Computed values

amorphous Mg70Cu21Au9 by DFT (r2SCAN) (remark: a learned potential made the glass) -> electrical resistivity at room temperature from the Kubo-Greenwood formula 60.1 uOhm cm